DFT results

CaIrO3 [Pnma], (101) surface
functional: DFT-r2SCAN
surface formation energy: 1.50 J/m2

Hg$_{2}$SnSe$_{4}$ [I$\bar{4}$]
functional: r²SCAN+rVV10
ρ$_{calc}$: 7.05 g/cc
formation energy with respect to competing phases: 12 meV/atom
E$_{coh}$: 2.57 eV per atom
expt.: density 7.13 g/cm³ (thiogallate (defect chalcopyrite), calculated from lattice parameters, X-ray)

Y$_{2}$Bi$_{2}$O [C2/m]
functional: r²SCAN+rVV10
ρ$_{calc}$: 7.97 g/cc
formation energy with respect to competing phases: 94 meV/atom
E$_{coh}$: 5.18 eV per atom
electronic density of states at the Fermi level N(E$_{F}$): 0.22 per eV per atom

NiAuBi$_{3}$ [P2$_{1}$/m]
functional: DFT-PBEsol
magnetic moment: 0.00 Bohr magnetons per atom